DFT results

[r²SCAN+rVV10] SrNbO3/t-PbZr0.5Ti0.5O3 (P4mm)/SrNbO3 (001) junction with SrO-terminated electrodes at zero bias (short circuit), 17 cation planes thick, ending in (Zr,Ti)O2, ordered alloy, cubic perovskite SrNbO3 strained to fit the film, abrupt single-domain model (remark: not checked against measurements; sensitive to the k-mesh; carriers spilled into the film in r2SCAN+rVV10, so barriers and fields reflect a pinned band edge, not the interface): electric displacement field in the film's middle = 75.4 μC/cm²
[r²SCAN+rVV10] SrRuO3/t-BaTiO3 (P4mm)/SrRuO3 (001) junction with RuO2-terminated electrodes at zero bias (short circuit), ferroelectric thickness 25 cation layers, BaO terminal planes, cubic perovskite SrRuO3 contacts strained to match the film, ideally abrupt interfaces, one domain (remark: not checked against measurements; sensitive to spin; a band edge is near the Fermi level in r2SCAN+rVV10, so carriers may spill into the film): electric displacement field in the film's middle = 25.6 μC/cm²
[r²SCAN+rVV10] metal–ferroelectric–metal stack (P4mm PbTiO3 (001) film, VN (001) electrodes, short-circuited), 17 cation planes thick, ending in TiO2, rock-salt VN strained to fit the film, abrupt single-domain model (remark: not checked against measurements; the electrode is strained by up to 5.3%; sensitive to the k-mesh; carriers spilled into the film in r2SCAN+rVV10, so barriers and fields reflect a pinned band edge, not the interface): electric displacement field in the film's middle = 77.9 μC/cm²
[r²SCAN+rVV10] a shorted capacitor of polar (Pca21) HfO2 (001) between O-ended RuO2(100) electrodes, 8 cation planes thick, rutile RuO2 strained to fit the film, abrupt single-domain model, polarization counted from cubic fluorite (remark: not checked against measurements; an electrode reconstructed; sensitive to spin): electric displacement field in the film's middle = 34.3 μC/cm²
[r²SCAN+rVV10] a shorted capacitor of tetragonal (P4mm) KNbO3 (001) between Ir(001) electrodes, 17 cation planes thick, ending in NbO2, fcc Ir strained to fit the film, abrupt single-domain model (remark: not checked against measurements; sensitive to the k-mesh; carriers spilled into the film in r2SCAN+rVV10, so barriers and fields reflect a pinned band edge, not the interface): electric displacement field in the film's middle = 24.6 μC/cm²
[r²SCAN+rVV10] short-circuited capacitor of tetragonal P4mm PbTiO3(001) with Co-terminated CoAl(001) electrodes, thickness 17 cation planes, terminated by PbO, CoAl in the CsCl structure strained to match the ferroelectric, abrupt junctions, single-domain state (remark: not checked against measurements; sensitive to spin; carriers spilled into the film in r2SCAN+rVV10, so barriers and fields reflect a pinned band edge, not the interface): electric displacement field in the film's middle = 81.6 μC/cm²
[r²SCAN+rVV10] SrRuO3/t-PbTiO3 (P4mm)/SrRuO3 (001) junction with SrO-terminated electrodes at zero bias (short circuit), 17 cation planes thick, ending in TiO2, cubic perovskite SrRuO3 strained to fit the film, abrupt single-domain model, with Hf in place of all the outermost cations at its top interface, polarized toward the top interface (remark: not checked against measurements; sensitive to spin; a band edge is near the Fermi level in r2SCAN+rVV10, so carriers may spill into the film): electric displacement field in the film's middle = 56.8 μC/cm²
[r²SCAN+rVV10] (0001) slab of AlN in the wurtzite structure between the SrO faces of shorted SrNbO3(001) electrodes, 8 cation layers thick, cubic perovskite SrNbO3 strained to match the film, single domain with abrupt interfaces (remark: not checked against measurements; the electrode is strained by up to 5.7%; an electrode reconstructed; sensitive to spin): electric displacement field in the film's middle = 117.4 μC/cm²